Compound; Space group; System; Method; Remark; Result
TiMo3S6Se2; Pmm2; neutral sulfur antisite on the selenium site, 24 atoms/cell; GFN1-xTB (tight binding); doubtful: it relaxed to a cell whose proportions differ from the given one's by over 8%; N(E) within ~0.4 eV of EF 0.484 states/eV per atom
yttrium nickel gold boride YNi3AuB; P-31m; carbon-for-boron substitution, 1-in-6 replacement; GGA-PBEsol; -; N(E) within ~0.4 eV of EF 0.461 states/eV per atom
intermetallic MgYSc2Cu4; R-3m; neutral yttrium antisite on the magnesium site, 32 atoms/cell; GGA-PBEsol; -; N(E) within ~0.4 eV of EF 0.703 states/eV per atom
intermetallic ScRuGa5; P4/mmm; -; mBEEF; -; N(E) within ~0.4 eV of EF 0.356 states/eV per atom
tantalum iron lead oxide TaFe2Pb3O9; P-3m1; -; r2SCAN meta-GGA; -; "N(E) within ~0.4 eV of EF 0.138 states/eV per atom; spin polarization near EF 52.75 %; maximum local spin moment 3.751 μB"
molybdenum nitride MoN; P63/mmc; -; HSE12; -; N(E) within ~0.4 eV of EF 0.273 states/eV per atom
intermetallic SrAg2GaSn; Imm2; neutral strontium vacancy defect, 25 atoms/cell; rev-vdW-DF2; -; N(E) within ~0.4 eV of EF 0.404 states/eV per atom
MgYCo3Cu; R3m; -; LAK; -; "N(E) within ~0.4 eV of EF 0.572 states/eV per atom; spin polarization near EF -30.03 %; maximum local spin moment 1.643 μB"
Sn3Te2S2; P-1; Sb substituting for Te, 1 in 10; HSE12s; -; N(E) within ~0.4 eV of EF 0.303 states/eV per atom
Ti2CF2; -; neutral fluorine vacancy defect in a sheet, 45 atoms/cell; r²SCAN+D3(BJ)-ATM; -; N(E) within ~0.4 eV of EF 0.348 states/eV per atom
HfCuAl2; P4/mmm; neutral Cu vacancy, 32-atom cell; SG4; -; N(E) within ~0.4 eV of EF 0.396 states/eV per atom
magnesium scandium oxide MgSc3O; Pm-3m; neutral oxygen vacancy defect, 40 atoms/cell; OFR2; -; N(E) within ~0.4 eV of EF 0.770 states/eV per atom